Within HSE06, a thin film exposing the (100) face of AsPdRh (roughly 8 angstroms thick, using the ordered phase's crystallographic axes) is found to have a calculated energy gap of 0.00 eV.
Within PBEsol+DMFT, Y3MnAl3Ge2 (space group P-62m, hexagonal) is found to have a calculated energy gap of 0.00 eV.